Calculated properties

r²SCAN+rVV10 run on tetragonal NaLiN (I4/mmm, tetragonal) finished: net magnetization = 0.1 μB/atom
r2SCAN run on monoclinic KCuGaO3 (C2/c, monoclinic) finished: net magnetization = 0.0 μB/atom
r²SCAN+U run on rhombohedral WMoO3 (R3c, rhombohedral) finished: net magnetization = 0.0 μB/atom
HSE06+D3 run on tetragonal MnCuP (P4/nmm, tetragonal) finished: net magnetization = 0.0 μB/atom
r2SCAN run on monoclinic Li3Fe5O9 (P21, monoclinic) finished: net magnetization = 0.0 μB/atom
PBE run on orthorhombic MnNb3O6 (Immm, orthorhombic) finished: net magnetization = 0.0 μB/atom
r²SCAN+rVV10 run on Sb2O5 (C2/c) finished: net magnetization = 0.0 μB/atom
r²SCAN+rVV10 run on monoclinic HgZn2Cl6 (C2/m, monoclinic) finished: net magnetization = 0.0 μB/atom